DFT results

Compound	Case	Theory	Remark	Result
initially bare MgO(100), after replacing 2.8 O per nm² by 2 F each	reaction O(surface) + 2 HF(g) → 2 F(surface) + H2O(g), A = 1.41 nm² per surface cell	r2SCAN+rVV10	not checked against measurements; a rebuilt layer, which a real surface needn't reach	mean reaction energy between zero coverage and this coverage -2.20 eV; mean differential reaction energy over the coverage step from 0.7 per nm² to this coverage -2.43 eV
previously adsorbate-free (110) face of InP loaded with 2.0 HBr per square nanometer	reaction HBr(g) → HBr(surface, split or whole), A = 1.47 nm² per surface cell	rev-vdW-DF2//r2SCAN+rVV10	r2SCAN+rVV10 missed its lab check on metals	mean reaction energy between zero coverage and this coverage -1.67 eV; mean differential reaction energy over the coverage step from 0.7 per nm² to this coverage -1.72 eV
Cl adsorbed on clean Pt(111), coverage 5.0 nm⁻²	reaction 1/2 Cl2(g) → Cl(surface), A = 0.80 nm² per surface cell	rev-vdW-DF2//r2SCAN+rVV10	r2SCAN+rVV10 missed its lab check; r2SCAN+rVV10's magnetism here may be an artefact	mean reaction energy between zero coverage and this coverage -1.37 eV; mean differential reaction energy over the coverage step from 3.7 per nm² to this coverage -1.28 eV
initially bare amorphous HfO2, after replacing 7.5 O per nm² by S	reaction O(surface) + 1/2 S2(g) → S(surface) + 1/2 O2(g), 1.20 nm² cell	RPBE//r2SCAN+rVV10	not checked against measurements; a rebuilt layer, which a real surface needn't reach; one patch of a glass that a learned potential made; the slab may be too thin	mean reaction energy between zero coverage and this coverage 2.03 eV
initially bare Cu(110), after adsorbing 8.4 H per nm²	reaction H(g) → H(surface), 0.72 nm² cell	RPBE//r2SCAN+rVV10	r2SCAN+rVV10 missed its lab check	mean reaction energy between zero coverage and this coverage -2.32 eV
Si₀.₅Ge₀.₅(100)-(2×1):H surface (one H on each dimer atom) with 0.8 O per nm² then adsorbed	reaction 1/2 O2(g) → O(surface), A = 1.23 nm² per surface cell	RPBE//r2SCAN+rVV10	r2SCAN+rVV10 missed its lab check on metals; a rebuilt layer, which a real surface needn't reach; one random arrangement of the alloy	mean reaction energy between zero coverage and this coverage -2.97 eV
F adsorbed on clean diamond C(100)-2×1 with unbuckled dimers, 11.9 atoms/nm²	reaction 1/2 F2(g) → F(surface), A = 1.01 nm² per surface cell	RPBE//r2SCAN+rVV10	r2SCAN+rVV10 missed its lab check on metals; r2SCAN+rVV10's magnetism here may be an artefact	mean reaction energy between zero coverage and this coverage -3.33 eV; mean differential reaction energy over the coverage step from 7.9 per nm² to this coverage -3.03 eV
OH-bearing a-SiO₂ + 1.4 HCl(ads)/nm² in a rearranged geometry	reaction HCl(g) → HCl(surface, split or whole), A = 1.45 nm² per surface cell	rev-vdW-DF2//r2SCAN+rVV10	not checked against measurements; a rebuilt layer, which a real surface needn't reach; one patch of a glass that a learned potential made	mean reaction energy between zero coverage and this coverage -0.65 eV; mean differential reaction energy over the coverage step from 0.7 per nm² to this coverage -0.82 eV
F adsorbed on clean Ir(111), coverage 1.3 nm⁻²	reaction F(g) → F(surface), A = 0.76 nm² per surface cell	RPBE//r2SCAN+rVV10	r2SCAN+rVV10 missed its lab check	mean reaction energy between zero coverage and this coverage -3.17 eV
Br adsorbed on clean Al(111), coverage 10.9 nm⁻²	reaction 1/2 Br2(g) → Br(surface), A = 0.83 nm² per surface cell	RPBE//r2SCAN+rVV10	r2SCAN+rVV10 missed its lab check; a rebuilt layer, which a real surface needn't reach	mean reaction energy between zero coverage and this coverage -1.40 eV; mean differential reaction energy over the coverage step from 7.3 per nm² to this coverage -1.28 eV
fluorinated (0001) surface of wurtzite ZnO (5.6 bridging fluorine atoms per nm²) after exchanging 2.8 oxygen atoms per nm² for 2 fluorine atoms apiece	reaction O(surface) + F2(g) → 2 F(surface) + 1/2 O2(g), A = 1.08 nm² per surface cell	RPBE//r2SCAN+rVV10	not checked against measurements; a rebuilt layer, which a real surface needn't reach; the polar slab has an unscreened field	mean reaction energy between zero coverage and this coverage -4.33 eV
hydroxylated rutile SnO2(110), with 4.7 terminal OH and 4.7 bridging OH per nm², after replacing 4.7 OH per nm² by Cl	reaction OH(surface) + HCl(g) → Cl(surface) + H2O(g), A = 1.29 nm² per surface cell	HSE06//r2SCAN+rVV10	not checked against measurements; sensitive to the slab's thickness	mean reaction energy between zero coverage and this coverage -0.29 eV; mean differential reaction energy over the coverage step from 2.3 per nm² to this coverage -0.23 eV